Within DFT-PBE, ThCo2Be2 intermetallic [I4/mmm] is found to have a ρ_calc of 8.92 g/cm^3, a signed distance to the hull of all other phases (positive above) of 35 meV per atom, an atomization energy per atom of 5.02 eV per atom and a DOS(EF) of 0.47 per eV per atom.